First-principles data

1. YCo2GeP in I4mm: r2SCAN meta-GGA Y 4d PDOS per atom integrated over occupied states 2.2, mean energy of the filled yttrium 4d states measured from the Fermi level -3.11 eV, Co 3d PDOS per atom integrated over occupied states 8.0, mean energy of the filled cobalt 3d states measured from the Fermi level -1.99 eV, Ge 4s PDOS per atom integrated over occupied states 1.4, mean energy of the filled germanium 4s states measured from the Fermi level -9.46 eV
2. Ni2Cu5Zn2 in Cm: r2SCAN meta-GGA perceptual lightness L* 84, CIE 1976 a* coordinate 0.00, CIELAB b* 4, CIELAB chroma C* 4
3. CH6N6O in P21/c: r2SCAN+rVV10 nearest-neighbour bond length d(H–N) 1.02 Å, nearest-neighbour bond length d(C–O) 1.26 Å, shortest N–N distance 1.29 Å, nearest-neighbour bond length d(C–N) 1.35 Å
4. Ba4Zn3In in I4/mmm: r2SCAN meta-GGA width of the hyperbolic frequency range 0.00 eV, mean imaginary dielectric constant ε₂ due to interband transitions at wavelengths of 800 to 2500 nm 27
5. Sr2Pt3 in Immm: r2SCAN meta-GGA PDOS(E_F) of strontium 4d orbitals per eV per atom of Sr 0.17, PDOS(E_F) of platinum 5d orbitals per eV per atom of Pt 0.28
6. Ni7AlSb2As2 in I4/mmm: r2SCAN meta-GGA density of states at the Fermi level 0.32 per eV per atom
7. C10H6OS2 in P212121: r2SCAN+rVV10 distance to the convex hull 268 meV/atom, atomisation energy per atom 5.24 eV atom⁻¹, theoretical density 1.56 g/cm³
8. KYMnS3 in Cmcm: r2SCAN+rVV10 m_e* (DOS) 3.9 mₑ, N_C (300 K) 1.9e+20 cm^-3, ΔE to next CB (same spin) 0.06 eV, hole effective mass 3.2 mₑ, effective hole mass for density of states calculations 4.9 mₑ, valence-band effective DOS at 300 K 2.7e+20 cm^-3
9. Sc3CoPt in P-1: r2SCAN meta-GGA ΔH_f -0.63 eV atom⁻¹
10. BaPdAs in P63/mmc: r2SCAN+rVV10 optical reflectivity R at 450 nm 41 %, optical reflectivity R at 550 nm 46 %, optical reflectivity R at 633 nm 41 %, optical reflectivity R at 650 nm 40 %
11. γ-brass Ag9In4: r2SCAN meta-GGA mean Ag Bader volume 18.6 Å^3, mean In Bader volume 19.3 Å^3
12. Th4PaO10 in I4/m: HSE06 hybrid DFT largest absolute integrated magnetization in any Pa atomic sphere 0.80 μB
13. Ba3Sr5Cu4Co4O24 in Cm: r2SCAN+U net magnetization 0.03 μB per atom
14. CaYTeSe in R3m: r2SCAN+rVV10 bare plasma frequency ω_pl 3.85 eV, root mean square (RMS) electron velocity on the Fermi surface 6.12 ×10⁵ m/s, ρ_0 × λ 21.2 ×10⁻¹⁶ Ω m², ω_p,min 3.12 eV, Drude plasma energy (maximum over directions) 4.16 eV, ρ_0λ along the best axis 18.3 ×10⁻¹⁶ Ω m²
15. NaBiTeS in R3m: r2SCAN+rVV10 m_e* (DOS) 0.30 mₑ, N_C (300 K) 4.1e+18 cm^-3, gap to the next-higher conduction band 0.83 eV, hole effective mass 1.0 mₑ, effective hole mass for density of states calculations 6.2 mₑ, valence-band effective DOS at 300 K 3.9e+20 cm^-3
16. Ba3U2VO9 in P-3m1: r2SCAN+U separation of the two highest valence bands in the VBM spin channel 0.00 eV
17. HfRhZn2 in Pmmn: r2SCAN meta-GGA real part of the relative permittivity at 633 nm 5.1, imaginary dielectric function ε_2(633 nm) 22
18. C15H11NO4S in P-1: r2SCAN+rVV10 mean C Bader volume 10.4 Å^3, mean H Bader volume 5.6 Å^3, mean O Bader volume 16.7 Å^3, mean N Bader volume 16.5 Å^3, mean S Bader volume 5.5 Å^3
19. NpI5 in P-1: r2SCAN+rVV10 nearest-neighbour bond length d(Np–I) 2.88 Å
20. ZrGa2Al in P4/mmm: r2SCAN meta-GGA gallium electric field gradient (V_zz) 6.92 ×10²¹ V/m², EFG asymmetry (Ga) 0.41, Ga NQCC (absolute value) 28.6 MHz, highest NQR transition frequency for Ga 14.7 MHz, aluminum electric field gradient (V_zz) 2.37 ×10²¹ V/m², EFG asymmetry (Al) 0.00
21. Mg3RhAg2 in P4/mmm: r2SCAN meta-GGA perceptual lightness L* 87, CIE 1976 a* coordinate 1, CIELAB b* 9, CIELAB chroma C* 9
22. ZrPt2Au in I4/mmm: r2SCAN meta-GGA incompressibility 213 GPa
23. Ca8Al in I4/mmm: r2SCAN meta-GGA interband ε_2 at 3 eV 3.1, interband ε_2 at 5 eV 2.2
24. SrPd3Al2 in Cmcm: r2SCAN meta-GGA mean Bader charge on strontium atoms 1.43 e, mean Bader charge on palladium atoms -1.59 e, mean Bader charge on aluminum atoms 1.67 e